Computed values

formula  symmetry  case  method  remark  result
La2NiIn5Ga5  I-4m2  -  PBE  -  DOS within ~0.4 eV of E_F 0.388 states/eV per atom
Pt6Si5  P21/m  uniaxially strained by -2% along [010]  r2SCAN  -  DOS within ~0.4 eV of E_F 0.143 states/eV per atom; energy relative to the unstrained structure 2.920 meV per atom; uniaxial stress (tension positive) -3.087 GPa
TaAlN2  P-6  -  PBE  -  DOS within ~0.4 eV of E_F 0.208 states/eV per atom
TiNbCrN3  P3m1  -  LDA  -  DOS within ~0.4 eV of E_F 0.530 states/eV per atom; spin polarisation in the vicinity of the Fermi level 13.07 %; largest single-site spin moment (m_max) 1.901 μB
Ca2CuB2O6  R-3m  under 12 GPa  PBE  -  DOS within ~0.4 eV of E_F 0.186 states/eV per atom; spin polarisation in the vicinity of the Fermi level -81.65 %; largest single-site spin moment (m_max) 0.676 μB
NbSTe  F-43m  -  PBE+SOC  -  DOS within ~0.4 eV of E_F 0.661 states/eV per atom
ZrMo3Si8  C222  -  PBEsol  -  DOS within ~0.4 eV of E_F 0.405 states/eV per atom
SnSi5C3Ge3  P3m1  -  r2SCAN  -  DOS within ~0.4 eV of E_F 0.260 states/eV per atom
Fe2PCl  P4mm  -  PBE  doubtful  DOS within ~0.4 eV of E_F 0.774 states/eV per atom
InLiO  P4222  at 8 GPa  LDA  -  DOS within ~0.4 eV of E_F 0.316 states/eV per atom
PtSe2  Pa-3  -  GFN1-xTB (tight binding)  -  DOS within ~0.4 eV of E_F 0.470 states/eV per atom
WTiO4  P21/c  +2% [100] uniaxial strain, lateral dimensions fixed  PBE  -  DOS within ~0.4 eV of E_F 0.568 states/eV per atom; energy relative to the unstrained structure 4.437 meV per atom; uniaxial stress (tension positive) 6.633 GPa
HfNbN2  Cm  -  PBEsol  -  DOS within ~0.4 eV of E_F 0.336 states/eV per atom
SnFeGe  Ima2  spins antiparallel between neighbouring (001) planes  r2SCAN  -  DOS within ~0.4 eV of E_F 0.290 states/eV per atom; largest single-site spin moment (m_max) 2.283 μB
Al3N2P  P3m1  cell parameters taken from Ga3N2P  PBEsol  -  DOS within ~0.4 eV of E_F 0.066 states/eV per atom
W3Mo5N8  Cm  +3% biaxial strain in the (001) plane  r2SCAN  -  DOS within ~0.4 eV of E_F 0.336 states/eV per atom
WMo3Se3Te5  Pm  (001) in-plane biaxial strain of +1.5%  PBE+D3(BJ)  -  DOS within ~0.4 eV of E_F 0.336 states/eV per atom; energy relative to the unstrained structure 5.160 meV per atom; average in-plane normal stress (+ tensile, − compressive) 2.456 GPa
HfTiV2O8  P2  +1.6% biaxial strain in the (001) plane  PW91  -  DOS within ~0.4 eV of E_F 0.363 states/eV per atom; spin polarisation in the vicinity of the Fermi level 99.20 %; largest single-site spin moment (m_max) 1.067 μB
AuInSn  Amm2  uniaxially strained by +2% along [001]  LDA  -  DOS within ~0.4 eV of E_F 0.391 states/eV per atom
Mo2SiGe3  Pm  at 15 GPa  PBEsol  -  DOS within ~0.4 eV of E_F 0.120 states/eV per atom
NbWCN  P3m1  -  WC  -  DOS within ~0.4 eV of E_F 0.398 states/eV per atom
IrCo  R-3m  -1.6% biaxial strain in the (0001) plane  PBE  -  DOS within ~0.4 eV of E_F 1.235 states/eV per atom; largest single-site spin moment (m_max) 1.446 μB
Zr2Si4C5  R-3m  -  rev-vdW-DF2  -  DOS within ~0.4 eV of E_F 0.211 states/eV per atom
ZrHf2TaSi8  C222  -  PBE  -  DOS within ~0.4 eV of E_F 0.267 states/eV per atom